Calculated properties

1. NiPd [R3̄m], (0001) in-plane biaxial strain of +2%, no out-of-plane cell relaxation: MACE-MPA-0 (machine-learned potential) energy relative to the unstrained cell 12.39 meV/atom, mean in-plane stress, positive in tension 6.951 GPa
2. AlInO₃ [Imma], under biaxial strain of -2% in the (010) plane: CHGNet 0.3.0+D3(BJ) (machine-learned potential) energy relative to the unstrained cell 10.60 meV/atom, mean in-plane stress, positive in tension -8.658 GPa
3. Zr2TaNbN4 [Pmm2]: rVV10 volume 11.7 Å³ per atom
4. SnVSe₄ [P3̄m1]: r2SCAN density of states within about 0.2 eV of the Fermi level 0.443 states/eV per atom, spin polarisation near the Fermi level 71.25 %, largest spin moment on one atom 1.533 μB
5. VTa₃C₄ [Pm3̄m]: r2SCAN volume 10.7 Å³ per atom
6. ordered Ba₀.₅Sr₀.₅TiO₃ [P4/mmm], under biaxial strain of -0.75% in the (001) plane: PET-OMat-S (machine-learned potential) volume 12.6 Å³ per atom
7. TaCu₃Te₃Se [R3m], (101̄0) in-plane biaxial strain of +2.4%, no out-of-plane cell relaxation: PBEsol energy relative to the unstrained cell 5.682 meV/atom
8. ScAgOS [P3m1]: MACE-MPA-0 (machine-learned potential) (remark: without LO-TO splitting) highest zone-center phonon frequency 397 cm⁻¹